First-principles data

With PBEsol+D3, we obtain for C1 Zn2 in Fm-3m, No. 225 a volume of 11.1 Å^3/atom. With r2SCAN+D3(BJ), we obtain for a 2D sheet of Ni2 Sn1 Te2 (bilayer, one layer rotated by 180°, Te directly above Ni) a DOS near E_F (about ±0.2 eV) of 0.537 states/eV per atom and a bilayer E_bind per unit area of 0.488 J m⁻². When Sb1 Se1 U1 (P4/nmm) is measured, a = 4.173, c = 8.681 Å (ZrSiS type). Calculations on Sb1 Se1 U1 in P4/nmm, No. 129 with GGA-PBEsol yield an a-axis lattice constant of 4.098 angstrom, a unit-cell edge length c of 8.439 angstrom, a crystallographic density D_x of 10.28 g/cc, a mean NN distance of 2.883 angstrom and an average distance between Sb and its 8 nearest neighbours of 3.069 angstrom. With vdW-DF3-opt1, we obtain for Ag1 B1 Pt1 in P-3m1, No. 164 (m/n superlattice, m = 4, n = 4) a DOS near E_F (about ±0.4 eV) of 0.391 states/eV per atom.